DFT results

- Al(CH$_3$)$_3$Cl(ads) → Al(CH$_3$)$_3$(ads) + Cl(ads) on Al-terminated D023-ZrAl$_3$(110): r2SCAN+rVV10//rev-vdW-DF2 (remark: this method puts whole depositions too far uphill) ΔE$_{rxn}$ (species adsorbed separately) -0.83 eV
- HCOOH* → CHOH* + O* on Mo(321) precovered with 6.3 Br/nm², slab area 1.11 × 10⁻¹⁴ cm² per cell: optB88-vdW//rev-vdW-DF2 (remark: not checked against measurements) ΔE$_{rxn}$ (species adsorbed separately) -1.24 eV
- decomposition of surface-bound HCOOH to surface-bound CHOH and O on Ir(111) with 2.9 coadsorbed CH$_2$CHCH$_2$ per nm², slab area 1.03 × 10⁻¹⁴ cm² per cell: r2SCAN+rVV10//rev-vdW-DF2 (remark: not checked against measurements) ΔE$_{rxn}$ (species adsorbed separately) 0.19 eV
- CH* + O* → OH* + C* on the Rh(100) surface: rev-vdW-DF2 (remark: not checked against measurements) ΔE$_{rxn}$ (species adsorbed separately) -0.23 eV
- a-SiO$_2$ at a surface coverage of 4.1 OH/nm², reaction O-H* + O-Y(MeCp)2* → (O)2Y(MeCp)* + MeCpH (later ligand exchange; following O-H* + Y(MeCp)3 → O-Y(MeCp)2* + MeCpH; the grafted Y is bonded to one O and one OH of the surface), simulation box cross-sectional area: 1.45 nm2: HSE06-D3(BJ)//r2SCAN+rVV10 (remark: not checked against measurements; one patch of a glass that a learned potential made) reaction energy to the separated products 1.96 eV, reaction energy to the separated products, at the best site found 1.42 eV, reaction energy excluding product desorption 0.12 eV, gaseous product desorption energy 1.84 eV
- surface reaction SiI$_3$N(CH$_3$)$_2$_ads → SiI$_2$N(CH$_3$)$_2$_ads + I_ads on tetragonal MoSi$_2$(110) terminated by both Mo and Si atoms: RPBE//rev-vdW-DF2 (remark: not checked against measurements; an adsorbate has partly split) ΔE$_{rxn}$ (species adsorbed separately) -1.08 eV
- Si$_{0.5}$Ge$_{0.5}$(100)(2×1) with one Cl per dimer atom, etch step (*Si)2(*SiCl)GeCl + Cl(g) → (*Si)(*SiCl)GeCl2 + *Si• (Cl• breaking the Ge-Si back bond, from the Ge side), Ge site with initial d(Ge–Cl) = 2.16 Å and d(Ge–Si) = 2.40, 2.41, 2.46 Å, 1.22 nm² supercell: rev-vdW-DF2//r2SCAN+rVV10 (remark: not checked against measurements; its electronic state is in doubt; one random arrangement of the alloy; without the halogen atom's spin-orbit coupling) reaction energy relative to the separated reactants -1.33 eV
- the reaction AlH(CH3)2* → Al(CH3)2* + H* on Al/Ni-terminated NiAl(110) precovered with 2.4 dmap per nm², 1.64 nm² cell, dmap: 1-dimethylamino-2-propoxide: RPBE//rev-vdW-DF2 (remark: this method puts whole depositions too far uphill; the layer rearranges into a higher form than its reference, and a lower one may exist; an adsorbed state may be short-lived; the layer rearranges into a lower form than its reference; the layer has a lower arrangement that the search missed) ΔE$_{rxn}$ (species adsorbed separately) -0.74 eV
- the reaction cyclo[C(CH2CH3)(SiCl2)CHCHCHCH]* → (EtCp)* + SiCl2* on Co/Si-terminated CoSi2(110): rev-vdW-DF2 (remark: not checked against measurements) ΔE$_{rxn}$ (species adsorbed separately) 0.10 eV
- reaction [CH$_3$][N]1[Si]2[N]([CH$_3$])[C]12[CH$_3$]* → cyclo[C(CH$_3$)N(CH$_3$)SiN(CH$_3$)]* on Co(0001): r2SCAN+rVV10//rev-vdW-DF2 (remark: not checked against measurements) ΔE$_{rxn}$ (species adsorbed separately) 0.41 eV
- CH$_2$C(O)CHCCH* → CH$_2$C(O)CHCC* + H* on Al/Ru-terminated RuAl(110): r2SCAN+rVV10//rev-vdW-DF2 (remark: not checked against measurements; the slab's lower magnetic state isn't used) ΔE$_{rxn}$ (species adsorbed separately) -0.34 eV
- amorphous Si$_3$N$_4$ slab bearing 4.3 NH$_2$ and 4.3 NH per square nanometer of surface, etch step (*N)3SiF + HF(g) + HF(g) → (*N)2SiF2 + *NH + HF(g) (HF breaking the Si-N back bond, with a second HF as the proton's relay), Si center, neighbors before reaction F (1.60 Å), N (1.73 Å), N (1.76 Å) and N (1.78 Å), scission of the 1.78 Å bond, 1.16 nm² cell: r2SCAN+rVV10 (remark: not checked against measurements; its edge-sharing tetrahedra may be unusually reactive; one patch of a glass that a learned potential made; one site of one small amorphous model; the surface is metastable, as it has a lower form) net energy change from isolated reactants to isolated products -2.08 eV, final-state energy relative to the separated reactants (products still adsorbed) -2.58 eV, desorption energy of the gas-phase product 0.49 eV
- otherwise clean InP(110), reaction CH3* + H* → CH4(g) (recombinative desorption) at two top atoms that face each other across a trough (In-CH3 and P-H), 1.47 nm² cell: HSE06-D3(BJ)//r2SCAN+rVV10 (remark: not checked against measurements) reaction energy to the separated products -0.43 eV, energy change of reaction up to the adsorbed products -0.68 eV, product desorption energy 0.24 eV
- NH$_3$* dissociating to NH$_2$* + H* on Ru(0001) at 1.9 Me-amd/nm², 1.59 nm² cell, Me-amd: N,N'-dimethylacetamidinate: r2SCAN+rVV10//rev-vdW-DF2 (remark: not checked against measurements) ΔE$_{rxn}$ (species adsorbed separately) -0.08 eV
- Ti(CH$_3$)Cl$_2$* → TiCl$_2$* + CH$_3$* on N/Ti-terminated TiN(100): r2SCAN+rVV10//rev-vdW-DF2 (remark: this method puts whole depositions too far uphill) ΔE$_{rxn}$ (species adsorbed separately) 0.56 eV
- AlH(CH$_3$)$_2$_ad → AlH(CH$_3$)_ad + CH$_3$_ad on Ta-precovered Al$_3$Ta(110) (Al-term., 17.9 Ta_ad/nm²), slab area 1.4 × 10⁻¹⁴ cm² per cell: RPBE//rev-vdW-DF2 (remark: this method puts whole depositions too far uphill; it may split as it lands; an adsorbed state may be short-lived) ΔE$_{rxn}$ (species adsorbed separately) -0.72 eV
- cleavage of N(CH$_3$)$_3$* into CH$_3$N(CH$_2$)CH$_3$* and H* on the Al/Cu-terminated (101) surface of θ-phase CuAl$_2$: optB88-vdW//rev-vdW-DF2 (remark: not checked against measurements) ΔE$_{rxn}$ (species adsorbed separately) 0.37 eV
- reaction HCl* → Cl* + H* on Ru/Si-terminated CsCl-type RuSi(110) precovered with 8.2 Cl per nm², slab area 0.97 × 10⁻¹⁴ cm² per cell: rev-vdW-DF2 (remark: not checked against measurements; the surface itself rearranges; the layer rearranges into a higher form than its reference, and a lower one may exist; the layer rearranges into a lower form than its reference; the layer has a lower arrangement that the search missed; the search may have missed a lower arrangement of the layer) ΔE$_{rxn}$ (species adsorbed separately) 0.27 eV
- H-covered Ge(111) with one adatom bound to each topmost Ge, etch step (*Ge)3GeH + H(g) → (*Ge)2GeH2 + *Ge• (H• breaking the Ge-Ge back bond), simulation box with 1.25 nm² in-plane area: RPBE//r2SCAN+rVV10 (remark: not checked against measurements) product energy relative to the separated reactants -0.76 eV
- the reaction CoCl2* → CoCl* + Cl* on Co/Si-terminated CoSi(100) precovered with 8.5 Cl per nm², 1.17 nm² cell: RPBE//rev-vdW-DF2 (remark: this method puts whole depositions too far uphill; the surface itself rearranges; the layer rearranges into a higher form than its reference, and a lower one may exist; an adsorbed state may be short-lived; the products may have a lower form, or attract) ΔE$_{rxn}$ (species adsorbed separately) 0.58 eV
- bare GaAs(110), etch step (*As)2(*AsH)GaCl → the surface without it + GaCl(g) (GaCl leaving; once the site has reacted with 1 HCl), 1.35 nm² cell: RPBE//r2SCAN+rVV10 (remark: not checked against measurements) reaction energy to separated products 1.47 eV, desorption energy of the gas-phase product 0.45 eV
- Si(110), with one H on each top Si atom, etch step (*Si)(*SiH)Si(OH)2 + OH(g) → Si-O-Si, with the radical bridging the two atoms whose bond has parted (OH• breaking the Si-Si chain bond; once the site has reacted with 1 H2O), 1.25 nm² cell: HSE06-D3(BJ)//r2SCAN+rVV10 (remark: not checked against measurements; its electronic state is in doubt) reaction energy relative to the separated reactants -2.35 eV
- amorphous hydrogenated silicon with 10 at.% hydrogen content (simulated as H$_{12}$Si$_{108}$), reaction Si-H + HBr → Si-Br + H2 of one molecule with one Si-H bond, one typical site, bond length 1.5 Å, first shell of attacked Si: H 1.50 Å, Si 2.38 Å, Si 2.39 Å, Si 2.41 Å, first shell of leaving H: 1 Si: rev-vdW-DF2 on r2SCAN+rVV10 geometries (remark: the same calculation in r2SCAN+rVV10 missed its lab check on reaction energies; a learned potential made the glass; some cells of the glass have a lower form) E$_{products}$ − E$_{reactants}$ (free molecule and empty glass as reactants, byproduct removed to the gas phase) -0.19 eV
- splitting of surface-bound SiF$_3$I into surface-bound SiF$_2$I and one fluorine adatom on the nickel/silicon-terminated (010) face of NiSi (b the shortest axis, c the longest): r2SCAN+rVV10//rev-vdW-DF2 (remark: not checked against measurements) ΔE$_{rxn}$ (species adsorbed separately) -1.21 eV
- the reaction CH3N(CH3)CH2CH2NCH* → CH3N(CH3)CH2CH2N* + CH* on Al-terminated Ni2Al3(10-11): RPBE//rev-vdW-DF2 (remark: not checked against measurements) ΔE$_{rxn}$ (species adsorbed separately) -1.44 eV
- *PtHF$_5$ + *H → *PtF$_5$ + *H$_2$ on Pt(111): optB88-vdW//rev-vdW-DF2 (remark: this method puts whole depositions too far uphill) ΔE$_{rxn}$ (species adsorbed separately) 0.58 eV
- CaMgSi$_2$O$_6$ in non-crystalline form, reaction Mg-O + NH3 → Mg-NH2 + H-O of one molecule with one Mg-O bond, one 1.97 Å bond taken as a low-product site, its attacked Mg bound to 4 O and its leaving O bound to 1 Si and 2 Mg at 112° and 125° to the bond: r2SCAN on r2SCAN+rVV10 geometries (remark: the same calculation in r2SCAN+rVV10 missed its lab check on reaction energies; a learned potential made the glass; other bonds change too; the search is unsure in glasses with a metal; the attacked bond doesn't fully break) net reaction energy E$_{rxn}$ (reference: molecule in vacuum and empty glass matrix, negative values favorable) 0.47 eV
- bridged organosilica glass (SiCOH) with 25% CH$_2$ and 75% O bridges (simulated as Si$_{32}$C$_{16}$O$_{48}$H$_{32}$), reaction Si-C + H2S → Si-SH + H-C of one molecule with one Si-C bond, one site picked for a low-lying TS, d(Si–C) = 1.85 Å, attacked Si bound to 2 O + 2 C, leaving C to 2 H + 2 Si, ∠Si–C–X = 106°, 111°, 114°: r2SCAN on r2SCAN+rVV10 geometries (remark: the same calculation in r2SCAN+rVV10 missed its lab check on reaction energies; the glass is a bond-switching model) net reaction energy E$_{rxn}$ (reference: molecule in vacuum and empty glass matrix, negative values favorable) 0.62 eV
- Zn$_2$SiO$_4$ in non-crystalline form, reaction Si-O + H2 → Si-H + H-O of one molecule with one Si-O bond, for cleavage of one 1.65 Å bond chosen for its low final-state energy, with attack on Si bound to 4 O and the leaving O bridging 1 Si and 2 Zn at 91° and 111° to the cleaved bond: r2SCAN+rVV10 (remark: this method missed its lab check on reaction energies; a learned potential made the glass; other bonds change too; the search is unsure in glasses with a metal; reducing the cations instead may be far more favourable) net reaction energy E$_{rxn}$ (reference: molecule in vacuum and empty glass matrix, negative values favorable) 0.22 eV
- CuCl(110), ligand transfer Cl* + Hacnac → acnac* + HCl (acnac = 4-iminopent-2-en-2-olate), which hands acnac to a top Cu atom (originally bonded to 3 Cl), 1.60 nm² cell: rev-vdW-DF2//r2SCAN+rVV10 (remark: not checked against measurements; the whole slab distorted, so it may not be the real surface) net reaction energy including product desorption, relative to the separated reactants, for the lowest-energy surface form found 0.43 eV
- elementary step Si(CH$_3$)$_3$(N(C(CH$_3$)(NCH$_3$))(CH$_3$))(ads) → Me-amd(ads) + Si(CH$_3$)$_3$(ads) on the Ni(111) surface, Me-amd: N,N'-dimethylacetamidinate: RPBE//rev-vdW-DF2 (remark: not checked against measurements) ΔE$_{rxn}$ (species adsorbed separately) -0.97 eV
- B/P co-doped amorphous silica (3 B and 2 P per 14 Si, Si$_{28}$B$_6$P$_4$O$_{75}$ supercell), reaction P-O + HBr → P-Br + H-O of one molecule with one P-O bond, one 1.58 Å P–O bond picked for a low transition state and a low product, attacked P bonded to 4 O, leaving O bonded to 1 P and 1 Si at 137° to the bond: r2SCAN+rVV10 (remark: this method missed its lab check on reaction energies; the glass is a bond-switching model) net reaction energy E$_{rxn}$ (reference: molecule in vacuum and empty glass matrix, negative values favorable) -0.06 eV